Calculated properties

Cs2AgInBr2Cl4 (I4/mmm) by PBE+D3(BJ) (remark: doubtful: the cell and its end members may not have kept one structure) → energy of mixing from Cs2AgInBr6 and Cs2AgInCl6 in the Fm-3m structure 5.386 meV/atom